{"formula": "B2 MnRh", "case": "(110) biaxial strain, ε∥ = +2.4%, ε⊥ = 0", "xc": "HSEsol", "remark": "without LO-TO splitting", "highest phonon wavenumber at q = 0 (without LO–TO splitting) [cm-1]": 222}